crystal, space group, functional, calculated smallest direct gap [eV]
C18H12N6NiS4, P-1, HSE06+D3(BJ), 2.117